DFT results

orthorhombic BaCa2Ni3Sn3Ge6 in No. 42 by SevenNet-l3i5 (machine-learned potential) => transverse acoustic velocity v_T in polycrystalline form 1.660 km s⁻¹, elastic Debye temperature θ_D 201.7 K